Computed values

r2SCAN run on RaFeIO6 (P312) finished: average Bader charge of Ra = 1.75 e, average Bader charge of Fe = 1.88 e, average Bader charge of I = 3.61 e, average Bader charge of O = -1.21 e
r2SCAN run on Mg2AgIn8 (P4/mmm) finished: interband ε_2 at 3 eV = 4.8, interband ε_2 at 5 eV = 1.1
r2SCAN+U run on ZnMo2O4 (P1) finished: ΔH_f = -1.8 eV/atom
r2SCAN+U run on LaMn2AmO6 (Pmc21) finished: electron density-of-states effective mass = 1.0 m0, 300 K effective density of conduction-band states N_C = 2.6e+19 cm^-3, energy distance to the next-lowest conduction band with the same spin orientation = 1.17 eV, energy separation to the opposite-spin conduction band minimum = 0.61 eV, m_h* = 25 m0, DOS effective mass m*_DOS (holes) = 18 m0
r2SCAN+rVV10 run on LiNSn (No. 12) finished: L* (CIELAB colour) = 63, redness (a*) = 3, b* = -2, chroma in the CIE L*a*b* colour space = 3
HSE06 run on Ni3S2Se2Sn (No. 5) finished: calculated lowest direct bandgap = 0.21 eV
r2SCAN run on Zr2CoCu (P4/mmm) finished: optical dielectric constant (real part, 633 nm) = 0.28, ε_2 at 633 nm = 14
r2SCAN+U run on O9Sn2Sr3V (No. 12) finished: magnetic moment = 0.0 Bohr magnetons per atom